DFT results

| Compound | Case | Functional | Remark | Result |
|---|---|---|---|---|
| amorphous indium gallium zinc oxide with an atomic ratio of In:Ga:Zn = 3:1:2 | O atom (bonded to 2 In and 1 Zn; 2.41 Å from the defect) at interstitial H (charge -1; as a hydroxyl; nearest metals In at 2.6 Å, In at 2.6 Å, Ga at 2.7 Å, Zn at 2.8 Å and In at 3.1 Å) | r2SCAN meta-GGA | such values missed their lab check; a learned potential made the glass; it may ionize in a larger cell; metals trap two of the electrons, and in HSE06 such forms are almost never as stable as charge +1 | ¹⁷O QCC (C_Q) 2.91 MHz; quadrupolar asymmetry parameter ηQ 0.42 |
| gas-phase ion-pair formation e⁻ + In(OiPr) → In⁺ + OiPr⁻ + e⁻ | - | ωB97M-V//ωB97X-D3(BJ) | not checked against measurements | thermodynamic energy threshold E_thr at 0 K 7.48 eV |
| gaseous CH2CCHCCH | at 10 Pa with 100 Pa N2 as the bath gas | unimolecular rate theory on r2SCAN-D4//PBE0-D3(BJ) | the same calculation in ωB97M-V missed its lab check on main-group rates; faster routes may be missing | log k upper limit (base 10, k in s⁻¹) for total one-step unimolecular decomposition at 100 °C -26.9; log k upper limit (base 10, k in s⁻¹) for total one-step unimolecular decomposition at 200 °C -17.7; log k upper limit (base 10, k in s⁻¹) for total one-step unimolecular decomposition at 300 °C -11.7; log k upper limit (base 10, k in s⁻¹) for total one-step unimolecular decomposition at 400 °C -7.5; temperature at which the upper bound on the total single-step unimolecular decomposition rate constant reaches 0.01 s⁻¹ 595 °C |
| gas-phase reaction Si(CH3)3(NHSi(CH3)3) + cyclo[OSiH2OSiH2] → Si(CH3)3(NHSiH2OSiH2OSi(CH3)3) | second reactant: a molecular model of a siloxane ring of two Si; surface modeled: silica | r2SCAN-D4//ωB97X-D3(BJ) | not checked against measurements | enthalpy of reaction at 298 K -163.2 kJ mol⁻¹ |